Mg-Hf co-doped wurtzite AlN with 12.5% Mg and 12.5% Hf on the cation sites, zero pressure, one Al₃₆Mg₆Hf₆N₄₈ SQS / r²SCAN+rVV10 / effective coordination number of Al: 3.9 / average bond distance of Al to its bonded neighbors: 1.898 Å / effective coordination number of Hf: 4.0 / average bond distance of Hf to its bonded neighbors: 2.040 Å / effective coordination number of Mg: 3.9 / average bond distance of Mg to its bonded neighbors: 2.056 Å
H₂O₂ + GeF₃(GeH₃) reaction yielding H₂O + GeF₃(OGeH₃) in water, un-ionized molecules at 1 M in pure water, without explicit solvation / ωB97M-V/SMD//B3LYP-D4 (remark: checked against only a few measurements) / reaction free energy at 25 °C: -328.0 kJ mol⁻¹ / ΔE_elec of reaction: -341.6 kJ mol⁻¹
the gas-phase dissociative ionization e⁻ + ZrCl3(OtBu) → ZrCl2(OtBu) + Cl⁺ + 2 e⁻ / ωB97M-V//ωB97X-D3(BJ) (remark: not checked against measurements) / thermochemical reaction threshold ΔE(0 K): 17.99 eV
RhGe₄ in #152, geometry optimized at the r²SCAN level / r²SCAN + spin-orbit coupling / ρ₀λ product along a (constant mean free path approximation): 46.8 ×10⁻¹⁶ Ω m² / (ρ₀λ)_c, constant mean free path: 21.2 ×10⁻¹⁶ Ω m² / resistivity times electron mean free path (same λ for all states, from the directional mean of the conductivity): 33.3 ×10⁻¹⁶ Ω m²
LiPt₇ in #225, geometry optimized at the r²SCAN level / r²SCAN / v_F (Fermi-surface average): 5.35 ×10⁵ m/s
amorphous In-Zn oxide (In:Zn = 1:2), Zn atom (bonded to 4 O; 2.51 Å from the defect) at interstitial H (charge +1; as a hydroxyl; nearest metals Zn at 2.5 Å, Zn at 2.6 Å, In at 2.6 Å, In at 2.6 Å and Zn at 2.8 Å) / r²SCAN (remark: such values missed their lab check; a learned potential made the glass) / QCC C_Q for Zn-67: 28.6 MHz / electric field gradient asymmetry parameter: 0.73
amorphous SiO₂ surface at a coverage of 4.1 OH per nm², C atom (in a molecule with no bond to the surface; bonded to N and 2 C; C-N 1.36 Å, C-C 1.39 to 1.41 Å) of intact adsorbed benzotriazole, adsorption density 0.69 nm⁻² / r²SCAN on r²SCAN+rVV10 geometries (remark: one small patch, and a learned potential made the glass; the surface is metastable, as it has a lower form) / ground-state Bader charge of C: 0.41 e / Bader atomic charge q(C) in the core-hole final state, hole charge counted: -0.79 e / increase in the adsorbate's Bader electron population with the core hole (an overestimate of the charge transfer): 0.10
a regular O atom near the interface of amorphous SiO2 on amorphous InGaZnO4, 3.3 Å into the amorphous InGaZnO4 from interface 1, total charge +1, reaction: O-H → H on another O, sought towards the channel's middle / r²SCAN (remark: one path at one site in one model; the products have a lower arrangement; only H's modes are counted; not checked against measurements) / zero-point energy correction to the forward activation energy, with hydrogen: -0.149 eV / ZPE(TS) − ZPE(initial state), D isotope: -0.106 eV / ZPE correction to the reverse activation energy (H): -0.145 eV / ΔZPE‡_rev (D): -0.102 eV / ZPE correction to ΔE_rxn with ordinary hydrogen (protium): -0.005 eV / zero-point vibrational energy (ZPVE) correction to the energy of reaction, deuterium case: -0.003 eV
single interstitial Ru atom in a-Cu₅₀Ta₅₀, atom relaxed after insertion at the largest voids, unweighted mean over sites / RPBE on r²SCAN geometries (remark: not checked against measurements; a learned potential made the glass) / E_sol (ref. bulk Ru): 0.17 eV
Al₇BN₈ in #8, point defect La_B, ordered alloy / r²SCAN with HSE06 band edges (remark: the carriers may be the host's own; a further charge may be stable) / lowest value of q among the stable charge states: 0.00 e
(0001)-oriented wurtzite-phase ZnO, surface-hydroxylated to 5.6 bridging OH groups/nm², O atom (bonded to H and C, and to Zn of the surface; donating an H bond to O) of intact adsorbed acetic acid, adsorption density 0.92 nm⁻² / r²SCAN ΔSCF on r²SCAN+rVV10 geometries (remark: not checked against measurements; the slab has an unscreened polarization field; at best metastable, as a reacted form is lower; a bond of the surface opens) / O 1s core-level shift with respect to the O atom bound to H and C in gaseous AcOH: -4.71 eV / initial-state part of the O 1s shift (relative to O bonded to H and C in gaseous AcOH): -2.44 eV / final-state (screening) part of the O 1s shift (relative to O bonded to H and C in gaseous AcOH): -2.27 eV
splitting of surface-bound CH₃NH into surface-bound CH₂NH and one hydrogen adatom on the (001) face of beta-Mo₂N terminated by molybdenum and nitrogen / harmonic transition-state theory on rev-vdW-DF2 (remark: this method missed its lab check on barriers) / log10(k_f/s⁻¹) at 200 °C: 6.5 / log10(k_f/s⁻¹) at 300 °C: 7.5 / log10(k_f/s⁻¹) at 400 °C: 8.2 / log10 of the reverse rate constant in s⁻¹ at 300 °C, per site at unit coverages: 2.5
single interstitial Ru atom in a-SiBCN:H with 8% H, total charge +4, E_F halfway between the band edges, sample mean over cells with the metal at each cell's lowest-energy site / r²SCAN (remark: not checked against measurements; the glass is a bond-switching model; the guest binds to a flaw of the glass in some cells; the glass settled further in some cells; charge or spin leaves the guest in some cells) / E_sol (ref. bulk Ru): 6.29 eV / formation energy with μ_Ru set to the energy of an isolated Ru atom: 0.02 eV
Mo in Im-3m, interstitial Ar, most stable site, Ar next to 4 Mo / r²SCAN / Ar Bader charge: -0.52 e / Ar Bader volume: 12.0 Å^3
free pair of neutral silver and rhenium atoms, b = 0 trajectory on the lowest electronic state found, as a function of relative translational energy / scalar-relativistic PBE0 (remark: not checked against measurements) / r_min(E = 300 eV): 0.966 Å / r_min(E = 1000 eV): 0.733 Å / r_min(E = 3000 eV): 0.540 Å
Si(110), with one H on each top Si atom versus amorphous HfO2 with 6.7 OH per nm², initial uptake of MoO2Cl2 after the inhibitor butanethiol (100 Pa; a layer with a one-molecule gap in each cell wherever it stays), P_prec = 10 Pa / transition-state theory on rev-vdW-DF2//r²SCAN+rVV10 (no better than guessing on published processes) (remark: this method missed its lab check on sticking probabilities; first steps on ideal surfaces, not a film's selectivity; one patch of a glass that a learned potential made; the limits are for a further step that takes 1 s or no time; this approach missed its lab check on selectivity; uptake on H-terminated Si(110) is rough) / lower limit of log10 of the uptake rate on H-terminated Si(110) over that on HfO2 (250 °C): -11.4 / upper limit of log10 of the uptake rate on H-terminated Si(110) over that on HfO2 (250 °C): -8.8
gas-phase reaction HfCl3(OEt) → HfCl2(OEt) + Cl / ωB97M-V//PBE0-D3(BJ) (remark: not checked against measurements) / bond dissociation enthalpy, ΔH_298: 512.0 kJ mol⁻¹ / G(products) − G(reactants) at 298 K and 1 bar: 468 kJ mol⁻¹ / G(products) − G(reactants) at 500 K and 1 bar: 438 kJ mol⁻¹ / G(products) − G(reactants) at 700 K and 1 bar: 407 kJ mol⁻¹
otherwise H-covered Si(110), band of the Si-P stretch of PH2 bonded to Si (mixed with the motion of the slab's own bonds; one mode per cell) at the reacting site after the step PH3(g) → PH2* + H* (at two bonded surface atoms (bare Si and bare Si)), 1.3 nm² cell / rev-vdW-DF2 (remark: the product may have lower forms) / mean bond length ⟨r⟩ of the stretching bonds: 2.293 Å
the gas-phase dissociative electron attachment e⁻ + MoO2(NMe2) → MoO(NMe2) + O⁻ / CCSD(T)//ωB97X-D3(BJ) (remark: not checked against measurements; some of this molecule's thresholds have a large triples correction) / thermochemical reaction threshold ΔE(0 K): 5.38 eV
amorphous In-Zn oxide (In:Zn = 1:3), Zn atom (bonded to 4 O; 2.68 Å from the defect) at interstitial H (charge +1; as a hydroxyl; nearest metals Zn at 2.5 Å, Zn at 2.5 Å, Zn at 2.6 Å, Zn at 2.6 Å and Zn at 2.6 Å) / r²SCAN (remark: not checked against measurements; a learned potential made the glass; includes a lasting rearrangement of the glass; without the cell's charged background, about 0.2 eV higher per unit of positive charge; with the core hole its sign may differ) / initial-state Zn 1s binding energy relative to the average for zinc in the defect-free film: -0.18 eV / initial-state Zn 1s core-level binding energy shift relative to the same atom in the defect-free structure: 0.07 eV
Ru(0001), with a quarter layer of O in hcp hollows (2×2), C atom (in C2H5Zn; bonded to 2 H, C and Zn) of the adsorbed product of the step ZnEt2 → ZnEt* + Et*, coverage 0.99 per nm² / r²SCAN ΔSCF on r²SCAN+rVV10 geometries (remark: its lab check passed, but had no case like this; the product may have lower forms) / C 1s core-level binding energy relative to E_F (calibrated against one experimental peak): 283.17 eV
dissociation of adsorbed CH₃N into adsorbed CH₃ and adsorbed N on the Ru/Si-terminated (110) surface of CsCl-type RuSi / harmonic transition-state theory on RPBE//rev-vdW-DF2 / log10(k_f/s⁻¹) at 200 °C: -6.4 / log10(k_f/s⁻¹) at 300 °C: -3.0 / log10(k_f/s⁻¹) at 400 °C: -0.5 / log10 of the reverse rate constant in s⁻¹ at 300 °C, per site at unit coverages: 2.1
SiH₄/Cu(111) adsorption system / RPBE//rev-vdW-DF2 (remark: the same calculation in rev-vdW-DF2 missed its lab check) / ΔE_ads (negative for stable adsorption): 0.36 eV
thiophene adsorbed on 4H-SiC(0001), with one OH on each top Si atom, coverage 1.02 per nm², intact / RPBE-D3//r²SCAN+rVV10 (remark: not checked against measurements; an idealized termination) / binding energy to the surface (negative if bound): -0.38 eV
gas-phase reaction WF6 + Si(OH)2(OSiH3)2 → W(OSi(OH)(OSiH3)2)F5 + HF, second reactant: a molecular model of a geminal silanol; surface modeled: silica / ωB97M-V//ωB97X-D3(BJ) (remark: not checked against measurements) / enthalpy change from reactants to products at 298 K: -12.8 kJ mol⁻¹ / free enthalpy of reaction Δ_rG at 100 °C and 1 bar: 0.1 kJ mol⁻¹ / free enthalpy of reaction Δ_rG at 200 °C and 1 bar: 4.1 kJ mol⁻¹ / free enthalpy of reaction Δ_rG at 300 °C and 1 bar: 8.0 kJ mol⁻¹ / free enthalpy of reaction Δ_rG at 400 °C and 1 bar: 12.0 kJ mol⁻¹
amorphous InGaZnO₄, O atom (bonded to 2 In, 1 Ga and 1 Zn; 3.20 Å from the defect) at an O vacancy (charge 0; the missing O was bonded to 1 In, 1 Ga and 2 Zn; nearest metals Ga at 1.8 Å, In at 2.3 Å, Zn at 2.5 Å, Zn at 2.5 Å and Zn at 3.2 Å) / HSE06 on r²SCAN geometries (remark: such values missed their lab check; a learned potential made the glass) / ¹⁷O quadrupolar coupling constant C_Q: 3.56 MHz
Nb in #229, shear plane (110), shear direction [11̄1], remaining stresses zero / r²SCAN (remark: the structure may change to another form before the highest stress) / shear component of the Cauchy stress at an imposed shear strain of 2.4%: 0.18 GPa / shear component of the Cauchy stress at an imposed shear strain of 3.5%: 0.45 GPa / shear component of the Cauchy stress at an imposed shear strain of 5.2%: 1.08 GPa / shear component of the Cauchy stress at an imposed shear strain of 7%: 1.80 GPa / shear component of the Cauchy stress at an imposed shear strain of 10.5%: 3.38 GPa / shear component of the Cauchy stress at an imposed shear strain of 14%: 4.88 GPa
the gas-phase dissociation MoCl3(NCMe) → MoCl2(NCMe) + Cl, NCMe: acetonitrile / r²SCAN-D4//ωB97X-D3(BJ) (remark: not checked against measurements) / bond cleavage energy at 0 K: 2.98 eV
the reactant complex of the gas-phase abstraction Rh(Me-amd)(CO)2 + OH → Rh(CH3NC(CH2)NCH3)(CO)2 + H2O, doublet; Me-amd: N,N'-dimethylacetamidinate / r²SCAN-D4//ωB97X-D3(BJ) (remark: not checked against measurements) / ΔH(298 K) relative to separated reactants: -125.4 kJ mol⁻¹
dissociation of CH₃CHF₂ into CHF₂CH₂ and H in the gas phase, parent molecule: 1,1-difluoroethane / CCSD(T)//ωB97X-D3(BJ) (remark: not checked against measurements) / bond cleavage energy at 0 K: 4.45 eV
clean Si(001)-2×1 terminated by a monolayer of Ge, neutral Ge atom on Si's site, in-plane supercell area 2.36 nm² / rev-vdW-DF2//r²SCAN+rVV10 (remark: r2SCAN+rVV10 missed its lab check) / segregation energy from layer 9 to layer 2, negative if favorable: -0.10 eV / E(layer 3, between dimer rows) − E(layer 9): -0.04 eV / segregation energy to the 3rd atomic layer from the 9th, under a dimer row (negative = energetically favored): 0.00 eV / segregation energy to the 4th atomic layer from the 9th, between the dimer rows (negative = energetically favored): -0.04 eV / E(layer 4, under a dimer row) − E(layer 9): 0.01 eV / E_seg(9→6), negative = favourable: 0.00 eV
β-Si3N4(0001) with 6.0 OH and 6.0 NH per nm², acetic acid adsorbed, 1.50 nm² cell / HSE06-D3(BJ)//r²SCAN+rVV10 (remark: not checked against measurements; the slab has a lower form) / adsorption energy for molecular (undissociated) adsorption, negative if favourable: -0.78 eV